First-principles data

We ran HSEsol on a two-dimensional structure of Pb2SSe (isotropic in-plane strain of +0.8%) (remark: doubtful) and found that its EA is 2.90 eV.
When a two-dimensional structure of Sn2SeTe (isotropic in-plane strain of -2.4%) is calculated with HSE06, the EA is 3.42 eV.
When a two-dimensional structure of InTe is calculated with LDA, the EA is 3.96 eV.
We ran LDA on a two-dimensional structure of HfS2 and found that its EA is 5.41 eV.